DFT results

PdAlCl₆ (P1̄) was studied in PET-OMAD-S (machine-learned potential), where its lowest optical phonon at the zone centre (negative if imaginary) equals 83.25 cm⁻¹.
Within TM, CrRh2 (I4/mmm) is found to have a density of states within about 0.2 eV of the Fermi level of 1.016 states/eV per atom and a mean Fermi velocity of 4.303 10⁵ m/s.